Calculated properties

LaTiPt₂Zn (I4̄m2) | MACE-MPA-0 (machine-learned potential) | lowest Γ-point phonon frequency excluding acoustic modes (imaginary reported as negative) 73.84 1/cm
Hf4Co2SnSb (P-1) | DFT-HSE06 | calculated band gap E_g 0.00 eV
(101)-oriented Cu₂CoBr₄ surface (I4̄2m), 9.9-Å-thick slab | DFT-r2SCAN | ionization potential (IP) 5.70 eV
ThCr2Si2-type TbFe₂Ge₂ | DFT-PBEsol | mean density of states in a window of roughly ±0.2 eV centred on E_F 1.955 states/eV per atom | spin polarization near the Fermi level -73.59 % | maximum spin magnetic moment on a single atom 5.901 Bohr magnetons